| Crystal | System | Functional | Remark | Quadrupole coupling C_Q of ¹⁷O [MHz] |
|---|---|---|---|---|
| amorphous InGaZnO4 | O atom (bonded to 1 In and 2 Ga; 3.14 Å from the defect) at an O vacancy (charge +2; the missing O was bonded to 3 In and 1 Ga; nearest metals Ga at 2.1 Å, In at 2.3 Å, In at 2.4 Å, In at 2.5 Å and Zn at 3.1 Å) | LAK on r²SCAN geometries | such values missed their lab check; a learned potential made the glass; includes a lasting rearrangement of the glass | 4.69 |